Calculated properties

| Formula | Space group | System | Method | Remark | Result |
|---|---|---|---|---|---|
| BeS2Zn | Cm, No. 8 | (010) slab, 5.4 Å thick layer | PET-OMat-S (machine-learned potential) | - | surface energy 0.49 J/m² |
| ordered GaTe0.5S0.5 | - | two-dimensional structure | N12 | - | electron affinity 3.90 eV |
| Co2FeNi | R3m, No. 160 | (11-20) slab, 4.9 Å thick layer | HSE06 hybrid DFT | doubtful: the run may have ended in a false, metastable or unconverged electronic or spin state | density of states within about 0.2 eV of the Fermi level 0.191 states/eV per atom; spin polarisation near the Fermi level 50.65 %; largest spin moment on one atom 3.386 μB |
| CsSSnTe2 | P-1, No. 2 | - | PBEsol+D3 | - | calculated widest gap near the Fermi level 0.538 eV; calculated gap between filled and empty levels 0.538 eV |
| Rh3NiAl4 | P4/mmm | neutral Al-on-Ni antisite, 32-atom cell, from the pure elements | r2SCAN meta-GGA | - | formation energy 1.60 eV |
| Au2SnSrZn | I-4m2, No. 119 | - | HSE06 hybrid DFT | - | density of states within about 0.2 eV of the Fermi level 0.416 states/eV per atom |
| SbAsO3 | P21/c | - | DFT-LDA | doubtful: it includes the strain energy of another functional's geometry | formation energy -1.54 eV per atom |
| LiZrCu2Au2 | Imm2 | - | r2SCAN meta-GGA | - | volume 16.2 Å³ per atom |
| B4Mn2Ta | Immm, No. 71 | (010) slab, 4.7 Å thick layer | r2SCAN meta-GGA | - | work function 4.95 eV |
| LaScTl2Se4 | P2/m | neutral La-on-Tl antisite (site 1 of 2), 32-atom cell, from the pure elements | r2SCAN+rVV10 | - | formation energy -1.26 eV |
| CuRh2Si | P4/mmm, No. 123 | neutral Rh on the Cu site, 32-atom simulation cell | r2SCAN meta-GGA | - | mean outward shift of the defect site's first shell of neighbours 0.007 Å; largest shift of a host atom 0.091 Å |
| Au8Ge | I4/mmm, No. 139 | neutral Ge on the Au site (next to 11 Au and 1 Ge), 27-atom simulation cell | r2SCAN+SOC | - | density of states within about 0.4 eV of the Fermi level 0.333 states/eV per atom |
| Ca5Ge3 | I4/mcm, No. 140 | neutral vacancy on the Ca sublattice (5-fold site), 32-atom simulation cell | r2SCAN meta-GGA | doubtful: the average over energy may be far from the value at the Fermi level itself, and can even change the other way | density of states within about 0.4 eV of the Fermi level 0.503 states/eV per atom |
| AgO4SrV | P2_1/m, No. 11 | neutral vanadium on the Sr site, 28-atom simulation cell | r2SCAN meta-GGA | doubtful | net spin moment of the cell 3 μB |
| LaRu3Ta2 | P4/mmm, No. 123 | (110) slab, 4.4 Å thick layer | r2SCAN meta-GGA | doubtful | density of states within about 0.2 eV of the Fermi level 0.763 states/eV per atom |
| CuAl2Se4 | I-42m | (101) surface, 19.1 Å film | r2SCAN meta-GGA | - | surface energy 0.63 J/m² |
| CuSO4 | P21/m | sheet, 3 layers | HSE06+D3(BJ) | not the ground state | hole mass (harmonic mean over directions) 2.234 m_e; largest spin moment on one atom 0.753 μB |
| GePtRu3Si3 | P4mm, No. 99 | (110) slab, 8.5 Å thick layer | DFT (PBEsol) | - | surface energy 1.18 J/m² |
| Cd3Mg3STe5 | P3m1, No. 156 | neutral vacancy on the Te sublattice (site 3 of 5), 48 atoms per supercell, pure elements as reference | SevenNet-l3i5 (machine-learned potential) | - | formation energy 3.23 eV |
| Au3Sc | Pmmn, No. 59 | (001) slab, 5.0 Å thick layer | DFT (PBEsol) | - | surface energy 1.08 J/m² |
| beta-Ca3N2 | - | (10-10) slab, 3.5 Å thick layer | HSE06 hybrid DFT | - | electron affinity 1.64 eV |
| Cr2Pd9Sb | P4/mmm | neutral Pd vacancy (site 4 of 4), 24-atom cell | DFT (PBEsol) | - | density of states within about 0.4 eV of the Fermi level 0.960 states/eV per atom; spin polarisation near the Fermi level 49.61 %; net spin moment of the cell 12.05 μB; largest spin moment on one atom 3.025 μB |
| Ba2InPd4Sn3 | P-4m2, No. 115 | neutral In on the Pd site (site 3 of 3), 30 atoms per supercell, pure elements as reference | MACE-MPA-0 (machine-learned potential) | - | formation energy 0.82 eV |
| CoSTe | P3m1, No. 156 | two-dimensional structure, 1 layer thick | r2SCAN+rVV10 | - | formation energy -0.17 eV per atom |
| FrAlGe | P4/nmm | (100) surface, 10.8 Å film | HSE06 hybrid DFT | - | work function 2.47 eV |
| Cu3MgZn9 | P-1, No. 2 | neutral vacancy on the Zn sublattice (12-fold site), 26-atom simulation cell | r2SCAN meta-GGA | - | density of states within about 0.4 eV of the Fermi level 0.226 states/eV per atom |
| ordered AgCl0.5Br0.5 | I-42d, No. 122 | (110) slab, 8.5 Å thick layer | r2SCAN meta-GGA | - | mean distance to the nearest neighbour 2.545 Å; distance between the film's outermost nuclei 6.939 Å; shortest distance between two atoms 2.472 Å |
| AlFe2 | I4_1/amd, No. 141 | (110) slab, 3.8 Å thick layer | MEAM (force field) | - | surface energy 2.04 J/m² |
| BCoLaN | P4/nmm, No. 129 | substitutional C impurity at the B site, 1-in-8 replacement | HSE06 hybrid DFT | - | density of states within about 0.4 eV of the Fermi level 0.073 states/eV per atom |
| NbSn | Cmcm | (001) surface, 11.1 Å film | DFT (PBEsol) | - | surface energy 2.10 J/m² |
| Ag2ZnGeTe4 | I-42m | Bi substituting for Te, 1 in 16 | optPBE-vdW | - | density of states within about 0.4 eV of the Fermi level 0.270 states/eV per atom |
| As2Se5 | Fdd2, No. 43 | substitutional I impurity at the Se site (next to 1 As and 1 Se), 1-in-20 replacement | PBEsol+D3 | doubtful | calculated widest gap near the Fermi level 0.707 eV |